At the rev-vdW-DF2 level, the band of the symmetric N-C stretch of CH3 bonded to N (mixed with the rock of CH3 bonded to N; Si-N stretch of N bonded to two C and Si; the higher in wavenumber of 2 such; one mode per cell) at the reacting site after the step Hf-O-H* + SiH(NMe2)3 → Hf-O-SiH(NMe2)2* + HNMe2 (earlier: HfCl4 binds at O-H and loses Cl as HCl, then H2O replaces the grafted group's Cl with OH, releasing HCl (three times)) on (101) surface of α-cristobalite SiO2 with 4.9 Q³ silanols/nm² (1.6 nm² per periodic cell) (remark: such values missed their lab check in r2SCAN+rVV10; the product may have lower forms) shows a wave number (harmonic) of 992 1/cm.